Q: What does optB88-vdW//rev-vdW-DF2 give for atomic H adsorbed on Al/Ni-terminated NiAl(110) precovered with 6.4 NH per nm² (0.94 nm² cell) (remark: the same calculation in rev-vdW-DF2 missed its lab check on clean surfaces)?
A: The formation energy (against H2(g)) is -0.31 eV and the change in adsorption energy from the clean surface (positive if weaker) is -0.06 eV.

Q: What does r2SCAN+rVV10 give for a single W adatom on Au(111) under 1.5% of biaxial tension (remark: the adatom is metastable, as it's lower once it enters or rearranges the surface)?
A: The distance to the nearest Au atom (at its lowest site) is 2.57 Å, the height above the clean surface's outermost atom (at its lowest site) is 1.68 Å, the Bader charge (at its lowest site) is 0.78 e and the magnitude of its Hirshfeld spin moment (at its lowest site) is 3.21 μB.